According to HSE06 (partly with r²SCAN force constants) + T-matrix and Boltzmann transport, the point defect Pb_Ga in β-Ga2O3 (octahedral Ga site, charge +1, no free-carrier scattering, 1e20 defects/cm³) (remark: the same calculation in r2SCAN missed its lab check on dopants that give free carriers; the defect's scattering is probably a little low) has an avg. phonon-defect relaxation rate 1/τ_def (f = 1.5 THz) of 4.8 ns⁻¹, an avg. phonon-defect relaxation rate 1/τ_def (f = 2 THz) of 44 ns⁻¹, an avg. phonon-defect relaxation rate 1/τ_def (f = 3 THz) of 95 ns⁻¹, an avg. phonon-defect relaxation rate 1/τ_def (f = 4 THz) of 74 ns⁻¹ and an avg. phonon-defect relaxation rate 1/τ_def (f = 6 THz) of 65 ns⁻¹. At the r²SCAN+rVV10 level, a loss peak (mostly the S-H stretch of weakly hydrogen-bonded SH2 bonded to Zn) in the infrared difference spectrum (after less before, reacting groups only, field normal to the surface, 20 cm-1 line width) of the step S-H* + HfCl4 → S-HfCl3* + HCl on zincblende ZnS(110) surface with one H2S adsorbed per surface Zn atom and 1/3 of the molecules dissociated to SH + H (1.2 nm² cell) (remark: the product may have lower forms) shows a harmonic wavenumber of 2340 cm-1. At the ωB97M-V/SMD//B3LYP-D4 level, the intermediate in the aqueous oxidation of the Si-Si bond of SiH(SiH3)2-SiH3 (a cluster model of silicon) by H2O2 (1 further explicit water, etchant at 1 mol/L, multistep oxidation; at this point: with the bond whole) shows a WBI of the Si–Si bond to the leaving group of 0.95, a partial charge on the central Si from IAO population analysis of -0.02 e and an IAO partial charge of the leaving silicon atom of 0.53 e. According to G0W0@ωB97X-D3(BJ)//ωB97X-D3(BJ), gaseous GaF2Br (name: bromodifluorogallium) (remark: not checked against measurements) has a vertical ionization energy from occupied level 8 (counted from the HOMO, degenerate levels as one) of 25.2 eV, a vertical ionization energy from occupied level 9 (counted from the HOMO, degenerate levels as one) of 28.7 eV, a vertical ionization energy from occupied level 10 (counted from the HOMO, degenerate levels as one) of 28.7 eV and a vertical ionization energy from occupied level 11 (counted from the HOMO, degenerate levels as one) of 36.4 eV. At the optB86b-vdW on r²SCAN geometries level, vacancy-mediated Cr diffusion in NTa2 (P-31m, no. 162) (on Ta's site, paired with a vacancy of Ta) (remark: not checked against measurements; activation energies built on it missed their lab check) shows an Em in the (001) plane of 2.96 eV, an upper bound on the migration barrier for three-dimensional diffusion of 3.61 eV and a highest transition-state energy among the impurity hops, referenced to the ground-state impurity–vacancy complex of 2.96 eV. At the hybrid DFT (HSE06) level, the (P_C–Be_Si) defect complex in 4H-CSi (in its lowest form at each charge) (remark: not checked against measurements) shows a CTL (0/-1) referenced to the valence band edge, cell volume changed hydrostatically by -1.5% of 0.796 eV, a CTL (0/-1) referenced to the valence band edge, cell volume changed hydrostatically by +1.5% of 0.735 eV, an ε(0/-1) − E_VBM at -2% biaxial (001) strain of 0.849 eV, a (0/-1) charge transition level above the VBM at -1% strain under uniaxial stress along [100], most favorable defect orientation of 0.781 eV and a (0/-1) charge transition level above the VBM at +1% strain under uniaxial stress along [100], most favorable defect orientation of 0.747 eV. According to RPBE//rev-vdW-DF2, SiH4 adsorbed on Co/Si-terminated CoSi(100) precovered with 2.6 acac per nm² (1.56 nm² cell, acac: acetylacetonate) (remark: the same calculation in rev-vdW-DF2 missed its lab check on clean surfaces; it may split as it lands; the clean surface's cell may differ in width) has an E_ads − E_ads(clean surface), positive if weaker of 0.24 eV. At the PBE0-D3(BJ)//ωB97X-D3(BJ) level, the gas-phase protolysis Cu(P(CH3)3)Cp + HI → Cu(P(CH3)3)I + CpH (remark: the same calculation in ωB97M-V missed its lab check on activation energies) shows a ΔH‡ (298 K, singlet path, vs. separated reactants) of -10.7 kJ mol⁻¹.